First-principles data

| Formula | Symmetry | Theory | Mean electron effective mass [m_e] |
|---|---|---|---|
| tetragonal potassium yttrium tetrafluoride | P4/mmm, no. 123 | LDA | 0.66 |